Computed values

r2SCAN+rVV10 with HSE06 band edges gives WTe2 on MoTeS (remark: unreliable, as it has next to no gap) a conduction band offset (WTe2 relative to MoTeS) of 1.01 eV.
r2SCAN+rVV10 predicts that Au(001)/orthorhombic perovskite-structured LaScO3(100) has an equilibrium interfacial distance d_0 of 2.07 Å.